DFT (r2SCAN) predicts that Ti3AlN (Cmcm) has a net magnetic moment of 0.00 μB per atom. DFT (r2SCAN) predicts that Rh2InPb (Fm-3m) has a net magnetic moment of 0.17 μB per atom. DFT (r2SCAN) gives Zr3InC2 (P63/mmc) a net magnetic moment of 0.00 μB per atom. DFT (r2SCAN) predicts that TlAlO2 (Pna2_1) has a net magnetic moment of 0.00 μB per atom.